crystal  space group  theory  bulk modulus B [GPa]
ScNi2Zn  P4/mmm  PET-OMat-S (machine-learned potential)  122